ZrSe2Br2 in P-1, neutral Se interstitial, 30-atom cell / r2SCAN+D3(BJ) / largest shift of a host atom 1.658 Å
hafnium zirconium oxide (Hf₂ZrO) in Pnna, no. 52, (110) surface plane, slab thickness = 9.4 Å / MS1 (remark: doubtful: it includes the strain energy of another functional's geometry) / surface energy 2.08 J/m²